| compound | space group | system | theory | phonon-limited basal-plane resistivity at room temperature [micro-ohm cm] | phonon-induced electrical resistivity in the c direction at room temperature [micro-ohm cm] | dimensionless electron–phonon coupling λel-ph | mean free path le of conduction electrons at room temperature [nm] | observed |
|---|---|---|---|---|---|---|---|---|
| rock-salt HfN | - | +1% (111) biaxial strain | DFT-PBEsol | 11.65 | 11.73 | 0.730 | 5.824 | unstrained HfN (cubic, Fm-3m): resistivity = 33 μΩ cm (298 K); unstrained HfN (fcc, Fm-3m): resistivity = 33 μΩ cm |
| Al4Cu2MoNb | P-4m2 | - | DFT-r2SCAN | 49.26 | 52.93 | 0.698 | 3.283 | - |